Calculated properties

| Compound | Symmetry | Case | Functional | Result | expt. |
|---|---|---|---|---|---|
| spinel MnSc2Se4 | - | uniaxial [001] strain of -4.5% | SevenNet-l3i5 (machine-learned potential) | mean atomic volume 24.5 Å^3/atom | - |
| ordered ZrS1.5Se0.5 | P3m1 | - | SevenNet-l3i5+D3(BJ) (machine-learned potential) | second-order elastic constant C44 10.53 GPa | - |
| HfWO5 | Pmn21 | - | PBEsol | mean atomic volume 14.1 Å^3/atom | - |
| WTiO4 | Cmmm | - | PBEsol | unit-cell edge length a 6.630 Å; lattice parameter b 6.858 Å; lattice constant c 2.841 Å; D_calc 7.601 g/cm3; average nearest-neighbor distance ⟨dNN⟩ 1.971 Å | - |
| rutile SnO2 | P42/mnm | - | LDA | electron effective mass m* 0.15 mₑ | electron mass = 0.3 m_e (density-of-states) |
| Zr6CN5 | P-3m1 | - | LAK | computed energy gap 0.00 eV | - |
| NiMo2TiGe8 | Pm | (010) in-plane biaxial strain of -2% | PBE | density of electronic states g(E) within roughly 0.4 eV on either side of the Fermi level 0.357 states/eV per atom; energy relative to the unstrained structure 10.39 meV/atom; average of the two in-plane principal stresses (tension taken as positive) -5.082 GPa | - |
| HgCu2Cl4 | I-42m | - | r2SCAN | bulk modulus B0 20 GPa | - |
| Al2Mo | Fm-3m | - | PBEsol | wavenumber of the lowest-lying optical phonon at the Brillouin zone centre (negative if imaginary) 266.6 cm⁻¹ | - |
| Bi10SnCu4 | R3m | with the lattice vectors of Cu4SnSb10 | PBE | average nearest-neighbor distance ⟨dNN⟩ 2.763 Å; average distance from the Bi site to its first coordination shell 2.977 Å | - |
| cubic aluminum arsenide | - | (001) in-plane biaxial strain of -1.5% | PBE | energy relative to the unstrained structure 3.708 meV/atom; average of the two in-plane principal stresses (tension taken as positive) -1.681 GPa | - |
| TiZrHfN3 | P3m1 | (0001) in-plane biaxial strain of -1.2% | PBEsol | mean atomic volume 10.7 Å^3/atom | - |
| Nb2YLaO8 | C2 | - | r2SCAN | computed minimum direct band gap 4.232 eV | - |
| GeSi3C6 | R3m | - | GFN1-xTB (tight binding) | density of electronic states g(E) within roughly 0.2 eV on either side of the Fermi level 0.162 states/eV per atom | - |
| m-lithium metazirconate | - | (001) in-plane biaxial strain of +0.5% | PBE | longest center-to-vertex distance in the Li coordination polyhedron 2.456 Å; out-of-plane strain normal to (001) -0.206 % | - |
| WZrLi2O6 | R3 | (0001) in-plane biaxial strain of -1% | PBEsol | mean atomic volume 10.5 Å^3/atom | - |